crystal	space group	theory	remark	result	lab value
antiperovskite Na3OCl	-	DFT-HSE06	-	net magnetic moment 0.0 μB/atom	-
TiTaO4	Cmmm	DFT-PBE	-	density 7.08 g/cm³; energy above competing phases 15 meV/atom; cohesive energy 7.16 eV/atom; states at Fermi level 0.52 per eV per atom	-
Fe3CoN	Pm-3m	DFT-PBE	-	volume 11 Å³/atom	-
Cs2MnF5	P4/mmm	r2SCAN+U+rVV10	-	largest atomic moment 3.28 μB; magnetisation 0.00 T; lead of parallel spins over the best other order -40 meV per magnetic atom	-
CrN	P2_1/m	DFT-r2SCAN	-	formation energy -0.6 eV/atom	CrN (fcc, Fm-3m): formation enthalpy = -123.5 kJ/mol (298 K)
LuBe2CN	P3m1	DFT-r2SCAN	-	density 7.67 g/cm³; energy above competing phases 155 meV/atom; cohesive energy 5.71 eV/atom	-
KNiPS4	P4_2/mnm	r2SCAN+rVV10	-	density 2.38 g/cm³; energy above competing phases 19 meV/atom; cohesive energy 3.81 eV/atom	-
KIrS2	R-3m	DFT-r2SCAN	-	formation energy -0.9 eV/atom	-
Cu2ZnGeTe4	I-42m	DFT-HSE06	-	calculated least direct gap 0.53 eV	-
Mn4SbAs	P4mm	DFT-r2SCAN	-	calculated band gap 0.0 eV	-
TmBiO3	R-3	DFT-r2SCAN	4f moments left out	net magnetic moment 0.0 μB/atom	-
TmAg2In	Fm-3m	DFT-r2SCAN	-	density 10.18 g/cm³; energy above competing phases -28 meV/atom; states at Fermi level 0.33 per eV per atom	-